First-principles data

| compound | theory | remark | result |
|---|---|---|---|
| Mo(110) on BaF2(111) (fluorite structure) | r2SCAN+rVV10 with HSE06 band edges | - | n-type Schottky barrier height 3.17 eV |
| Pm-3n V3Ge(100) on P63/mmc Lu(10-11) | r2SCAN+rVV10 | - | work of interfacial separation 3.28 J m-2; minimum interfacial distance 2.82 angstrom; work function difference (V3Ge minus Lu) 0.806 eV |
| Mo3Si(111)/Mg(0001) junction | r2SCAN+rVV10 | - | work of interfacial separation 2.60 J m-2; minimum interfacial distance 2.72 angstrom; work function difference (Mo3Si minus Mg) 0.208 eV |
| Co2MnAl(111)/Y2SiO5(10-1) junction | r2SCAN+rVV10 | this method failed a lab check: work of separation | work of interfacial separation 1.45 J m-2 |
| BaTiSi3O9(0001)/TlInSe2(110) heterostructure | r2SCAN+rVV10 with HSE06 band edges | - | hole barrier from BaTiSi3O9 into TlInSe2 -3.29 eV; electron barrier from TlInSe2 into BaTiSi3O9 0.831 eV |
| F-43m AlP(110) on P21 Te2O5(001) | r2SCAN+rVV10 with HSE06 band edges | - | hole barrier from AlP into Te2O5 2.42 eV; electron barrier from Te2O5 into AlP 1.35 eV |
| Cr(110)/MgSc2S4(110) junction | r2SCAN+rVV10 | - | minimum interfacial distance 2.31 angstrom; interfacial dipole 0.559 eV |
| W3Rh deposited on ZrO2 | DFT (r2SCAN) | a learned potential made the glass | vacuum WF of the gate electrode with the dielectric removed 4.39 eV; W_sep (unrelaxed) 3.05 J m-2 |
| PtF4(100)/hexagonal MoS2(0001) heterostructure | r2SCAN+rVV10 with HSE06 band edges | - | hole barrier from PtF4 into MoS2 -2.13 eV; electron barrier from MoS2 into PtF4 -0.279 eV |
| Mg(0001)/BaO2(001) junction | r2SCAN+rVV10 | this method failed a lab check: work of separation | work of interfacial separation 5.25 J m-2 |
| hexagonal La(0001)/LaH2(110) junction | r2SCAN+rVV10 | - | work of interfacial separation 1.34 J m-2; minimum interfacial distance 2.41 angstrom; work function difference (La minus LaH2) 1.69 eV |
| monoclinic Al2O3(100)/AlInN2(100) [wurtzite (11-20)] junction | r2SCAN+rVV10 | - | work of interfacial separation 0.899 J m-2; minimum interfacial distance 1.97 angstrom; interfacial dipole -0.982 eV |